N2OSi2, primary knock-on oxygen atom, sinoite structure, c < b < a, PKA bonded to 2 Si, 200-atom supercell, 0 K, recoil along [0.31 -1 -0.4], 80° from the direction to a bonded neighbor, impact parameter 0.8 Å with the N atom 4.1 Å ahead, single trajectory, PKA energy 13.1 eV
functional: r2SCAN molecular dynamics
number of nitrogen vacancies remaining: 0.00
number of oxygen vacancies remaining: 1
number of silicon vacancies remaining: 0.00
final N_int + N_off-site + N_antisite: 1
number of same-species replacements: 0.00
distance between the initial and final positions of the primary knock-on atom (PKA): 4.1 angstrom